DFT results

RPBE//rev-vdW-DF2 run on SiF3CH3* → CH3* + SiF3* on Si-terminated RhSi(011) (MnP-type, b < a < c) (remark: not checked against measurements) finished: reaction energy (each species adsorbed separately) = -0.45 eV
rev-vdW-DF2//r²SCAN+rVV10 run on Cu(111) with 4.6 Cl/nm² on the terrace, etch step *CuCl + *Cl → CuCl2(g) (the Cu is an adatom, and takes Cl from the terrace), 0.88 nm^2 surface supercell (remark: not checked against measurements) finished: reaction energy (to the adsorbed products, before desorption) = -0.36 eV
r²SCAN+rVV10 run on clean W(110), reaction CF3COOH → C2OF3* + O* + H* (in which further bonds part too), simulation cell cross-section 1.13 nm² (remark: not checked against measurements; other bonds change too) finished: reaction energy (from the separated reactants to the adsorbed products, with the surface annealed) = -5.44 eV
RPBE//rev-vdW-DF2 run on CCHCHC_ad → 2 CHC_ad on Al/Ir-terminated IrAl(110) (remark: not checked against measurements) finished: reaction energy (each species adsorbed separately) = 0.73 eV